{"compound": "monoclinic Hf2N2O", "space_group": "C2/c, monoclinic", "method": "r2SCAN meta-GGA", "energy relative to the P2/c order [meV/atom]": -29.68}